Formula	Symmetry	Case	Theory	Remark	Highest Γ-point phonon frequency [cm^-1]
MoWS$_{4}$	P-6m2, no. 187	ε$_{biax}$ = +2% in the (0001) plane	PET-OMAD-S+D3(BJ) (machine-learned potential)	without LO-TO splitting	453
SnSe	-	nanosheet, under an in-plane biaxial strain of +4.8%	DFT (PBE)	without LO-TO splitting	203
Sr₂SeSO₂	R3m, no. 160	-	SevenNet-l3i5 (machine-learned potential)	without LO-TO splitting	757
Ge$_{7}$Si	Amm2, no. 38	sheared by +4.5% between the [001] and [100] axes	DFT (PBE)	without LO-TO splitting	375
MgSnN2	R3m	-	DFT (PBEsol)	without LO-TO splitting	663
Sn$_{8}$AgAu	C222, no. 21	-	PET-OMat-S (machine-learned potential)	without LO-TO splitting	132
Sn$_{2}$GeSi	P3m1, no. 156	-	SevenNet-0 (machine-learned potential)	without LO-TO splitting	307
MnBi	P63/mmc	-	PET-OMat-S (machine-learned potential)	without LO-TO splitting	197
Ni$_{3}$Pd$_{3}$FeMn	Amm2, no. 38	-	MACE-MPA-0 (machine-learned potential)	without LO-TO splitting	235
Si$_{2}$GeO$_{6}$	C2, no. 5	ε$_{biax}$ = -1.6% in the (010) plane	MACE-MPA-0 (machine-learned potential)	without LO-TO splitting	1080
Pt$_{7}$IrSi$_{8}$	Pm, no. 6	-	MACE-MPA-0 (machine-learned potential)	without LO-TO splitting	384
ScYN$_{2}$	C2/m, no. 12	-	SevenNet-0 (machine-learned potential)	without LO-TO splitting	612
Al$_{2}$Mo	P4/mmm, no. 123	ε$_{biax}$ = +0.75% in the (001) plane	EAM (force field)	without LO-TO splitting	251
Cd$_{6}$S$_{3}$Se$_{2}$Te	Cm, no. 8	-	PET-OMat-S (machine-learned potential)	without LO-TO splitting	268
SnSi$_{5}$C$_{3}$Ge$_{3}$	P3m1, no. 156	-	SevenNet-0 (machine-learned potential)	doubtful: it relaxed to a cell whose proportions differ from the given one's by over 8%; without LO-TO splitting	829
Ga$_{2}$BiN$_{3}$	P3m1, no. 156	-	DFT (r2SCAN)	without LO-TO splitting	624